{"formula": "4H-SiC", "case": "Cl_C–V_C center, most stable configuration of each charge state", "xc": "r2SCAN meta-GGA", "remark": "its two charges lie on unlike sites or axes; not checked against measurements", "transition level above valence band (+3/+2) [eV]": 0.65, "pressure coefficient of the transition level's height above the valence band (+3/+2) [meV/GPa]": -8, "pressure coefficient of the transition level's depth below the conduction band (+3/+2) [meV/GPa]": 10}
{"formula": "monoclinic HfO2", "sg": "P2_1/c", "case": "Cu_Hf, net magnetization 1 μB (q = -2), 0 μB (q = -3)", "xc": "DD-r2SCAN", "transition level above valence band (-2/-3) [eV]": 5.00, "transition level below conduction band (-2/-3) [eV]": 1.58}
{"formula": "monoclinic ZrO2", "sg": "P2_1/c", "case": "Al_Zr–V_O center, most stable configuration of each charge state", "xc": "DD-r2SCAN", "remark": "a doubtful electronic state; its two charges lie on unlike sites or axes; not checked against measurements", "transition level above valence band (0/-1) [eV]": 5.02, "pressure coefficient of the transition level's height above the valence band (0/-1) [meV/GPa]": -6, "pressure coefficient of the transition level's depth below the conduction band (0/-1) [meV/GPa]": 8}
{"formula": "tausonite (SrTiO3)", "case": "Ni_Sr", "xc": "G0W0@r2SCAN + r2SCAN relaxation energies", "remark": "less sure for a partly filled d or f shell; the host's gap is unsure; not converged with the cell's size; not checked against measurements", "transition level above valence band (+2/+1) [eV]": 0.46, "transition level above valence band (+1/0) [eV]": 1.56}
{"formula": "an adatom of O on free-standing monolayer MoSi2N4", "xc": "HSE06 hybrid DFT", "remark": "such values missed their lab check", "transition level above valence band (+1/0) [eV]": -0.16, "transition level below conduction band (+1/0) [eV]": 2.45, "transition level relative to the vacuum level (+1/0) [eV]": -5.96, "transition level above valence band (0/-1) [eV]": 0.53, "transition level below conduction band (0/-1) [eV]": 1.75, "transition level relative to the vacuum level (0/-1) [eV]": -5.26}
{"formula": "substitutional N on the O site in amorphous In-Ga-O (In:Ga = 1:5)", "case": "in place of an O atom that had two Ga neighbors at 1.83 and 1.85 Å and one In neighbor at 2.13 Å", "xc": "HSE06 hybrid DFT", "remark": "a learned potential made the glass; not checked against measurements, and a related check on crystals missed; one site in one model", "transition level above valence band (+1/-1) [eV]": 1.87}
{"formula": "Cu2O", "sg": "Pn-3m", "case": "Mo_Cu", "xc": "r2SCAN with HSE06 band edges", "remark": "spin-orbit coupling matters here, and is left out; less sure for a partly filled d or f shell; a charge may not be stable", "transition level above valence band (+2/+1) [eV]": 0.24, "transition level below conduction band (+2/+1) [eV]": 1.79}
{"formula": "an extra Ru atom in amorphous TiO2", "case": "mean over cells' lowest sites", "xc": "HSE06 on r2SCAN geometries", "remark": "not checked against measurements; a learned potential made the glass", "transition level above valence band (+4/+3) [eV]": 2.09, "transition level above valence band (+3/+2) [eV]": 2.72}